Task: estimate the rev-vdW-DF2 on r2SCAN+rVV10 geometries result for the reaction Ge-O + CH3OH → Ge-OCH3 + H-O of one molecule with one Ge-O bond in amorphous GeO2 (at one 1.76 Å bond picked as typical, with the attacked Ge bonded to 4 O, and the leaving O to 2 Ge at an angle of 116° to the bond) (remark: not checked against measurements; a learned potential made the glass).
Answer: pre-reaction complex (PRC) formation energy from the free gas molecule and the empty glass host 0.15 eV

Q: What does r2SCAN with a full core hole give for an O atom (of a hydroxyl; neighbours Ga at 1.89 Å (which has 4 O), Zn at 2.03 Å (4 O), Zn at 2.13 Å (5 O); H at 1.018 Å; 1.02 Å from the defect) at interstitial H (charge +1; as a hydroxyl; nearest metals Ga at 2.2 Å, Zn at 2.4 Å, Zn at 2.4 Å, Zn at 2.5 Å and In at 2.7 Å) in melt-quenched amorphous InGaZnO$_{4}$ (quench rate 3 K/ps) (remark: such values missed their lab check; a learned potential made the glass)?
A: The chemical shift of the O K absorption edge onset vs. the same atom with the defect absent is 1.66 eV and the change in oxygen K-edge X-ray absorption centroid energy from that of the same atom without the defect is 0.93 eV.

Q: What does G0W0@ωB97X-D3(BJ)//ωB97X-D3(BJ) give for gaseous GaH2Cl (name: chlorodihydridogallium) (remark: not checked against measurements)?
A: The E$_{B}$ of occupied level 2 (numbered from the HOMO, degenerate levels grouped) is 11.9 eV, the E$_{B}$ of occupied level 3 (numbered from the HOMO, degenerate levels grouped) is 12.5 eV, the E$_{B}$ of occupied level 4 (numbered from the HOMO, degenerate levels grouped) is 12.7 eV, the E$_{B}$ of occupied level 5 (numbered from the HOMO, degenerate levels grouped) is 16.1 eV, the E$_{B}$ of occupied level 6 (numbered from the HOMO, degenerate levels grouped) is 24.6 eV and the E$_{B}$ of occupied level 7 (numbered from the HOMO, degenerate levels grouped) is 27.3 eV.

Q: What does RPBE on rescaled r2SCAN geometries give for F diffusing interstitially in MoN (Pnma, orthorhombic) (remark: not checked against measurements; the small cell strains the saddle, raising its energy)?
A: The activation energy for migration in the (100) plane neglecting zero-point energy is 1.95 eV and the migration energy E$_{m}$ within the (100) plane including r2SCAN ZPE is 1.93 eV.

Q: What does r2SCAN+rVV10 give for the ligand transfer F* + BCl3 → Cl* + BFCl2, which hands Cl to a top Zr atom (originally bonded to 5 F and 3 O; already with 1 Cl in place of as many F) on F-terminated m-ZrO$_{2}$($\bar{1}$11) (18.0 F nm⁻²) (1.33 nm^2 surface supercell) (remark: the starting surface has a lower form; the surface is metastable, as it has a lower form)?
A: The ZPE correction to the activation energy from the adsorbed state is 0.00 eV, the zero-point energy correction to the transition-state energy, relative to the separated reactants is 0.02 eV and the change in zero-point energy on adsorption, before reaction is 0.01 eV.

Q: What does rev-vdW-DF2//r2SCAN+rVV10 give for the reaction Cl* + SiMe3* → SiMe3Cl (ligand's removal by a reducing agent's fragment; following SiMe3Cl → SiMe3* + Cl*; the grafted Si is bonded to three Ta of the surface) on bare Ta(110) surface (periodic surface cell, 1.23 nm²) (remark: not checked against measurements; its electronic state is in doubt)?
A: The ΔE$_{rxn}$ (adsorbed products, before desorption) is 1.86 eV and the ΔE$_{des}$ of the gaseous product is 0.63 eV.

Q: What does DFT-r2SCAN give for an O atom (bonded to 2 In and 2 Zn; 2.90 Å from the defect) at an O vacancy with one H 2.0 Å away (charge -1; as H on metal; the missing O was bonded to 3 In and 1 Zn; the metals nearest to the vacant site are Zn at 1.5 Å, In at 2.0 Å, In at 2.3 Å, In at 2.8 Å and In at 3.0 Å) in amorphous ternary oxide containing indium and zinc in a mole ratio of 1 to 1 (remark: such values missed their lab check; a learned potential made the glass; it may ionize in a larger cell; metals trap two of the electrons, and in HSE06 such forms are almost never as stable as charge +1; the sign means little, as η is near 1)?
A: The NQCC C_Q for ¹⁷O is -3.18 MHz and the quadrupolar asymmetry is 0.91.

Q: What does DFT-r2SCAN give for (Ca, Sn) co-doped layered hexagonal AlN with 4.17% Ca and 4.17% Sn on the cation sites, layers held flat (unstressed, disorder represented by a single Al$_{44}$Ca$_{2}$Sn$_{2}$N$_{48}$ quasirandom cell) (remark: not checked against measurements)?
A: The unit-cell parameter a is 3.336 Å and the unit-cell parameter c is 4.221 Å.

Q: What does RPBE on r2SCAN+rVV10 geometries give for a shorted metal-ferroelectric-metal structure of Pca2_1 Hf$_{0.5}$Zr$_{0.5}$O$_{2}$(001) with Ti-terminated TiN(111) as top and bottom electrodes (8 cation planes thick, ordered alloy, rock-salt TiN strained to fit the film, abrupt single-domain model, polarization counted from cubic fluorite, with 1/2 O removed and 1/2 N added for each outermost cation at its top interface) (remark: not checked against measurements; such voltages were far off in lab checks, mostly with the wrong sign)?
A: The built-in potential V$_{bi}$ (n-type Schottky barrier at the top electrode minus that at the bottom, at D = 0) is 0.14 V.

Q: What does DFT-r2SCAN give for cation-deficient wurtzite Al$_{0.75}$Sc$_{0.25}$N with 2.08% of cation sites vacant to compensate Hf on 6.25% of cation sites ((0001) film, +2% biaxial strain, Al$_{32}$Sc$_{12}$Hf$_{3}$N$_{48}$ SQS cell, homogeneous polarization switching via the h-BN-like structure) (remark: not checked against measurements)?
A: The barrier height for polarization switching is 108.8 meV per formula unit, the ΔE(reversed − initial), same dopant site occupancy is 7.9 meV per formula unit and the half of the polarisation reversal 2P_s along the c-axis is 88.5 μC/cm².

Q: What does r2SCAN+rVV10 give for the etch step (*Si)3Si• + C2F6(g) → (*Si)3SiF + CF3(CF2)(g) (the dangling bond taking F from C2F6) on hydrogen-terminated silicon (111) with one Si-H bond per top-layer atom (supercell cross-section 1.15 nm²) (remark: not checked against measurements)?
A: The ΔE$_{ads}$ prior to reaction (< 0 when bound) is -0.17 eV, the energy of the separated products relative to the separated reactants is -0.48 eV, the reaction energy from separated reactants to adsorbed products is -0.72 eV and the E$_{des}$ of the gaseous product is 0.24 eV.

Q: What does B2GP-PLYP-D3(BJ)//ωB97X-D3(BJ) give for the gas-phase dissociative electron attachment e⁻ + La(NH2)(OiPr)2 → La(NH2)(OiPr)⁻ + OiPr (remark: not checked against measurements)?
A: The E$_{th}$ (thermochemical, 0 K) is 4.15 eV.

Q: What does rev-vdW-DF2 give for the band of the rock of CH3 bonded to Si (the highest in wavenumber of 3 such; 3 modes per cell) at the reacting site before the step O-SiMe3* + AlCl3 → O-AlCl2* + SiMe3Cl (earlier: SiMe3(NMe2) binds at O-H and loses NMe2 as HNMe2) on α-cristobalite SiO2(101) with 4.9 single silanols per nm² (1.6 nm² cell) (remark: such values missed their lab check in r2SCAN+rVV10)?
A: The intensity-weighted band center in the harmonic approximation is 839 cm^-1.

Q: What does rev-vdW-DF2 give for CH$_{3}$CH$_{2}$O adsorbed on a (110) molybdenum surface already carrying 2.3 ethylcyclopentadienyl ligands per square nanometer (cell cross-section 1.75 nm^2) (remark: this method missed its lab check on clean surfaces; the clean surface's cell may differ in width)?
A: The adsorption energy relative to that on the clean surface (positive = destabilized) is 0.31 eV.

Q: What does optB88-vdW//rev-vdW-DF2 give for Si$_{3}$H$_{8}$(a) → SiH$_{3}$SiH$_{2}$SiH$_{2}$(a) + H(a) on Si-terminated CoSi$_{2}$(111) predosed to a coverage of 9.0 Cl atoms/nm² (cell cross-section 1.12 nm^2) (remark: the same calculation in rev-vdW-DF2 missed its lab check on clean surfaces' barriers; the surface itself rearranges; the layer rearranges into a higher form than its reference, and a lower one may exist; may include a further rebuilding of the surface; a lower path may have been missed)?
A: The activation barrier relative to the adsorbed reactant is 2.11 eV, the reverse activation barrier from the separately adsorbed products is 1.55 eV and the transition-state energy relative to the gas-phase reactant is 1.59 eV.

Task: estimate the DFT-PBEsol result for antipolar orthorhombic (Pbca) Hf$_{0.5}$Zr$_{0.5}$O$_{2}$ with La on 6.25% of cation sites, compensating vacancies on 1.56% and uncompensated vacancies on 1.56% of O sites (unstressed, disorder represented by a single Hf$_{15}$Zr$_{15}$La$_{2}$O$_{62}$ quasirandom cell) (remark: not checked against measurements).
Answer: theoretical electronic band gap (counting any defect levels) 0.4 eV